Computed values

| Crystal | Space group | Functional | Result |
|---|---|---|---|
| K3CaPu2O6 | C2/m | r2SCAN+U | mean atoms-in-molecules (AIM) charge on K 0.81 e; mean atoms-in-molecules (AIM) charge on Ca 1.55 e; mean atoms-in-molecules (AIM) charge on Pu 2.18 e; mean atoms-in-molecules (AIM) charge on O -1.39 e |
| rhombohedral CuSr2O2I | R-3m | DFT (r2SCAN) | electron effective mass 1.10 m0 |
| LaMg5Sn2 | Immm | DFT (r2SCAN) | mean atoms-in-molecules (AIM) charge on La 1.34 e; mean atoms-in-molecules (AIM) charge on Sn -3.08 e |
| monoclinic Pt3AgP (platinum silver phosphide) | C2/m | DFT (r2SCAN) | heat of formation -0.3 eV atom⁻¹ |
| RbYTe2 | P63/mmc | r2SCAN+rVV10 | G-modulus 18.9 GPa; Young modulus 47.2 GPa; Poisson's ratio (μ) 0.25; mass density 4.85 g cm⁻³; bulk modulus B 31.6 GPa; universal anisotropic index 0.03 |
| rhombohedral BaSrCuAl intermetallic | R3m | r2SCAN+rVV10 | saturation magnetic polarisation Js 0.040 T; spin polarization at EF 47 % |
| Y6Ru5Rh | Immm | DFT (r2SCAN) | ε2 at 3 eV excluding the intraband (Drude) term 9.2; ε2 at 5 eV excluding the intraband (Drude) term 10 |
| Rb2KInH6 | Fm-3m | DFT (r2SCAN) | closest In–H contact distance 1.95 Å; closest K–H contact distance 2.53 Å; closest Rb–H contact distance 3.19 Å |
| tetragonal NbV2Ga intermetallic | P4/mmm | DFT (r2SCAN) | ε2 at 3 eV excluding the intraband (Drude) term 24; ε2 at 5 eV excluding the intraband (Drude) term 9.7 |
| CaSc2O4 | Cmcm | DFT (r2SCAN) | elastic modulus c11 354 GPa; elastic modulus c12 75.1 GPa; elastic modulus c13 71.5 GPa; elastic modulus c22 294 GPa; elastic modulus c23 124 GPa; elastic modulus c33 268 GPa |
| triclinic C15H12N6OPbS2 | P-1 | r2SCAN+rVV10 | number of electrons in occupied 3p states per S atom 4.3; DOS-weighted average of E − E_VBM over occupied S 3p states -1.70 eV |
| monoclinic LaY3Ti4O12 (lanthanum yttrium titanium oxide) | Pm | r2SCAN+U | elastic modulus c46 0.1 GPa |